| crystal | space group | case | functional | remark | result |
|---|---|---|---|---|---|
| tetragonal LaFe$_2$Si$_2$ | No. 139 | - | DFT-PBEsol | - | frequency of the lowest Γ-point optical mode (negative values denote imaginary frequencies) 145.6 cm^-1 |
| SrCaMgAsBi | Cmc21 | - | DD-RSH-CAM | - | computed minimum direct band gap 1.258 eV |
| orthorhombic AlB$_2$As$_2$Sb | No. 44 | - | PET-OMAD-S (machine-learned potential) | - | V/N 17.6 Å³ per atom |
| monoclinic Mo$_3$TaSe$_6$Te$_2$ | No. 10 | - | DFT-r2SCAN | doubtful: it includes the strain energy of another functional's geometry | ΔH$_f$ -0.46 eV per atom |
| monoclinic ordered ZnS$_{0.4}$Se$_{0.2}$Te$_{0.4}$ | No. 8 | (001)-plane biaxial strain: +1% | DD-r2SCANH+SOC | - | computed band gap E$_g$ 2.23 eV |
| rhombohedral scandium sesquisulfide | No. 148 | - | r2SCAN+D3(BJ) | - | static k value 18.2 |
| rhombohedral RbOsF$_6$ | No. 166 | - | HSE12 | - | computed band gap E$_g$ 4.36 eV |
| Pd3Cu | I4/mmm | - | DFT-HSE06 | without LO-TO splitting | maximum zone-center phonon frequency (no LO-TO splitting) 220 cm^-1 |
| monoclinic Al$_6$SbAs$_5$ | No. 8 | - | DFT-PBEsol | without LO-TO splitting | maximum zone-center phonon frequency (no LO-TO splitting) 389 cm^-1 |
| hexagonal TiSTe | No. 186 | - | r2SCAN+rVV10 | - | frequency of the lowest Γ-point optical mode (negative values denote imaginary frequencies) 24.16 cm^-1 |
| SnSi7 | P3m1 | - | DFT (LDA) | - | V/N 21.3 Å³ per atom |
| In5GaP2Sb4 | Cm | - | PET-MAD-S 1.6 (machine-learned potential) | - | shear modulus (VRH average) 23.90 GPa; polycrystalline Young's modulus (Hill) 61.73 GPa; maximum zone-centre vibrational frequency of the computational cell 309.5 cm^-1; Hill-averaged Poisson ratio 0.291; hardness (Vickers, empirical estimate) 3.609 GPa; polycrystalline P-wave velocity 3.877 km s⁻¹ |
| trigonal ScLaPt$_2$Al$_2$ | No. 164 | - | WC | - | computed band gap E$_g$ 0.00 eV |
| tetragonal NiAu$_4$Ag | No. 123 | - | DFT-HSE06 | without LO-TO splitting | maximum zone-center phonon frequency (no LO-TO splitting) 209 cm^-1 |
| monoclinic ordered Ca$_2$SiSe$_{0.5}$S$_{3.5}$ | No. 6 | - | DFT-HSE06 | - | computed band gap E$_g$ 3.91 eV |
| Li4Ba2Ca2Sb3As | Cm | - | MACE-MPA-0 (machine-learned potential) | - | shear modulus (VRH average) 25.58 GPa; polycrystalline Young's modulus (Hill) 62.16 GPa; maximum zone-centre vibrational frequency of the computational cell 365.7 cm^-1; mixing enthalpy with respect to P$\bar{3}$m1 Li$_2$BaCaAs$_2$ and P$\bar{3}$m1 Li$_2$BaCaSb$_2$ 10.96 meV per atom; Hill-averaged Poisson ratio 0.215; polycrystalline P-wave velocity 4.079 km s⁻¹ |